Calculated properties

At the revPBE level, the (100) surface of MnP-type NiSi in Pnma (10.2 Å film) (remark: doubtful: it includes the strain energy of another functional's geometry) shows a γ_surf of 2.1 J/m^2.
At the RPBE level, the WZ AlAs(11-20) surface (8.0 Å slab) (remark: doubtful: it includes the strain energy of another functional's geometry) shows a γ_surf of 0.6 J/m^2.
Measurements on Au (Fm-3m) find a mean surface energy of 1.4 J/m² (solid-vapor). At the SCAN level, the 4H-Au(0001) surface (4.8 Å slab) (remark: doubtful: it includes the strain energy of another functional's geometry) shows a γ_surf of 0.8 J/m^2.
According to DFT (PBE), the (010) surface of PtPdSi2 in P21/m (7.1 Å film) has a γ_surf of 1.4 J/m^2.
In experiments on ZrC (Fm-3m), the mean surface energy is 0.9 J/m². At the PET-OMat-S (machine-learned potential) level, the rock-salt ZrC(001) surface in Fm-3m (9.4 Å slab) shows a γ_surf of 1.6 J/m^2.
At the DFT (PBEsol) level, the (100) surface of InPb4Te5 in I4/mmm (9.0 Å film) shows a γ_surf of 0.3 J/m^2.
As measured, Si3N4 (phase not stated) has a mean surface energy of 1.8 J/m² (clean powder surface). According to PET-OMat-S+D3(BJ) (machine-learned potential), the beta-Si3N4(0001) surface (4.4 Å slab) has a γ_surf of 3.2 J/m^2.
According to DFT (PBEsol), the PdNi3(100) surface in Pmmn (8.3 Å slab) has a γ_surf of 2.0 J/m^2.
According to DFT-LDA, the (11-20) surface of BaSi2 in P6/mmm (16.4 Å film) (remark: doubtful: it includes the strain energy of another functional's geometry) has a γ_surf of 0.6 J/m^2.
At the PET-OMat-S (machine-learned potential) level, the ThNiIn(10-10) surface in P-62m (18.8 Å slab) shows a γ_surf of 1.2 J/m^2.
At the DFT-LDA level, the vacancy-ordered double perovskite Cs2SnCl6(111) surface in Fm-3m (11.9 Å slab) (remark: doubtful: it includes the strain energy of another functional's geometry) shows a γ_surf of 0.1 J/m^2.
At the DFT (PBEsol) level, the RuCuBC(010) surface in Amm2 (5.3 Å slab) shows a γ_surf of 2.0 J/m^2.
According to SevenNet-l3i5 (machine-learned potential), the TiVO4(100) surface in Cmmm (9.6 Å slab) has a γ_surf of 0.7 J/m^2.
According to DFT (PBE), the Nb2CN(11-20) surface in P3m1 (4.9 Å slab) (remark: doubtful: it includes the strain energy of another functional's geometry) has a γ_surf of 1.4 J/m^2.
According to PET-MAD-S 1.6 (machine-learned potential), the (001) surface of rock-salt PbSe in Fm-3m (15.2 Å film) has a γ_surf of 0.3 J/m^2.
According to SevenNet-0 (machine-learned potential), the MoCr2Ge6(001) surface in C222 (20.0 Å slab) has a γ_surf of 0.9 J/m^2.
According to r2SCAN+rVV10, the alpha-NaFeO2-type KBiS2(11-20) surface (8.2 Å slab) (remark: doubtful: it includes the strain energy of another functional's geometry) has a γ_surf of 0.5 J/m^2.
At the PET-MAD-S 1.6 (machine-learned potential) level, the GaSe(11-20) surface in P63/mmc (9.6 Å slab) shows a γ_surf of 0.2 J/m^2.
According to PBE+D3, the ordered Ga0.5Al0.5Sb(100) surface in P-4m2 (15.2 Å slab) (remark: doubtful: it includes the strain energy of another functional's geometry) has a γ_surf of 0.7 J/m^2.
At the DFT (PBEsol) level, the wurtzite InN(10-10) surface in P63mc (12.4 Å slab) shows a γ_surf of 1.4 J/m^2.
According to DFT-LDA, the epsilon-FeSi(001) surface (4.4 Å slab) (remark: doubtful: it includes the strain energy of another functional's geometry) has a γ_surf of 2.9 J/m^2.
According to DFT (PBEsol), the (010) surface of MgZn3O4 in Amm2 (7.8 Å film) has a γ_surf of 2.8 J/m^2.
At the DFT (PBE) level, the FeNiSi2(100) surface in P21 (8.9 Å slab) (remark: doubtful) shows a γ_surf of 1.6 J/m^2.
At the PW91 level, the Sc2O3(0001) surface in P-3m1 (16.6 Å slab) (remark: doubtful: it includes the strain energy of another functional's geometry) shows a γ_surf of 0.3 J/m^2.
At the DFT (PBE) level, the (100) surface of Ga2PAs in C2/m (6.6 Å film) shows a γ_surf of 0.6 J/m^2.
According to DFT (r2SCAN), the CsI3(001) surface in Pnma (5.2 Å slab) has a γ_surf of 0.1 J/m^2.
At the DFT-LDA level, the In2GaAs2Sb(11-20) surface in P3m1 (8.8 Å slab) (remark: doubtful: it includes the strain energy of another functional's geometry) shows a γ_surf of 0.5 J/m^2.
According to DFT-LDA, the (010) surface of AuCuSn2 in Imm2 (16.0 Å film) (remark: doubtful: it includes the strain energy of another functional's geometry) has a γ_surf of 1.5 J/m^2.
Experiment gives Ag (Fm-3m) a mean surface energy of 1.1 J/m² (solid-vapour, at the melting point). At the BLYP level, the Ag(001) surface in Fm-3m (12.4 Å slab) shows a γ_surf of 0.6 J/m^2.
At the PBE+rVV10L level, the ordered W0.6Mo0.4(110) surface in C2/m (8.4 Å slab) (remark: doubtful: it includes the strain energy of another functional's geometry) shows a γ_surf of 3.7 J/m^2.
According to DFT-LDA, the Al2B3P5(010) surface in Cm (6.8 Å slab) (remark: doubtful: it includes the strain energy of another functional's geometry) has a γ_surf of 1.3 J/m^2.
At the DFT (PBEsol) level, the NaTaO3(11-20) surface in R3c (8.2 Å slab) shows a γ_surf of 1.3 J/m^2.